DFT results

## Ta2SbO7F [Cmmm]
HSE06+BSE results
refractive index n at 589 nm with electron-hole interaction: 2.200

## Ba$_2$SeTe(11-20) surface [R-3m, No. 166], 9.5 Å film
HSE06 results
computed minimum direct energy gap: 2.671 eV

## Y$_3$RuGa$_3$Ge$_2$ [P-62m, No. 189]
PET-OMAD-S (machine-learned potential) results
formation enthalpy: -0.79 eV per atom

## TaWS$_4$ [R3m, No. 160], neutral Ta antisite on the W site, 24-atom cell
r2SCAN+rVV10 results
electronic DOS in a window of about ±0.4 eV centered on the Fermi energy: 0.430 states/eV per atom

## WMo3Cu2Al10 [Cmmm]
r2SCAN results
unit-cell parameter a: 7.513 Å
lattice constant b: 16.43 Å
c: 3.754 Å

## Nb$_2$W$_5$C$_2$N$_5$ [P-6m2, No. 187]
r2SCAN+rVV10 results
electronic DOS in a window of about ±0.4 eV centered on the Fermi energy: 0.331 states/eV per atom

## In$_5$As$_3$S$_3$ [Pm, No. 6], neutral vacant In site (next to 3 As and 1 S), 33-atom cell, from the pure elements
r2SCAN+rVV10 results
formation energy E$_f$: 3.84 eV

## Nb$_{10}$Si$_7$ [P-31m, No. 162], Zn at the Si position (6-fold site), 1 in 14
PET-MAD-S 1.6 (machine-learned potential) results
substitutional energy: 1.16 eV